## cubic boron arsenide (space group F-43m), Cu incorporated on the B sublattice, q = -2
r²SCAN results
remark: such values missed their lab check; one k-point can split like atoms by about 0.3 eV
initial-state As 3d core-level binding-energy shift relative to the perfect crystal, averaged over 4 atoms 2.2 Å from the defect center: -1.80 eV

## zinc-blende AlAs (space group F-43m), Si on Al's site next to Si on Al's site, charge 0
r²SCAN results
remark: such values missed their lab check; one k-point can split like atoms by about 0.3 eV
initial-state As 3d core-level binding-energy shift relative to the perfect crystal, averaged over 2 atoms 5.5 Å from the defect center: -0.10 eV